Simulation summary

Formula & Space group & Case & Theory & Remark & Result \\
\hline
gas-phase protolysis SiH(N(CH3)2)3 + CH3SH → Si(N(CH3)2)3(SCH3) + H2 & - & - & ωB97M-V//ωB97X-D3(BJ) & this method missed its lab check on activation energies & enthalpy of activation at 298 K (singlet pathway, from separated reactants) 173.0 kJ/mol \\
Cu(111)/bcc Ta(110) CSL heterointerface containing Ar & - & Γ = 1/0.78 atoms/nm², 14:10 interface supercell, twisted by 10.2°, Ta lattice strained 3.1% and -2.7% & PBEsol & not checked against measurements; an idealized interface, with no sites tried inside the Ta & lowest segregation energy, referenced to a substitutional site in bulk Cu (negative values favour segregation) -0.51 eV \\
zinc-blende GaP & F-43m & interstitial Au & r2SCAN with HSE06 band edges & a lower state may be missing; a charge may not be stable & zero-phonon transition energy for hole capture by the q = 0 defect 1.47 eV; lattice reorganization energy λ (h⁺ capture, initial q = 0) 0.79 eV; mean phonon energy of the q → q + 1 hole-capture transition with q = 0 15 meV; Huang–Rhys factor (lower bound) for hole capture in the 0 charge state 52.1; classical energy barrier for hole capture by multiphonon emission at charge 0 0.15 eV; emission bandwidth at room temperature for hole capture by a center of charge 0 0.48 eV \\
extra carbon atom in an interstitial position near the SiO$_2$/SiC(1$\bar{1}$00) boundary (4H polytype) & - & 0.6 Å into the amorphous SiO2 from interface 2, bonded to 1 O + 1 Si at charge +2, bonded to 3 Si at charge -2, Fermi level at the VBM of 4H-SiC, against graphite & HISS & one site in one model; not checked against measurements & E^f (q = +2) 3.65 eV; E^f (q = +1) 3.60 eV; E^f (q = 0) 4.55 eV \\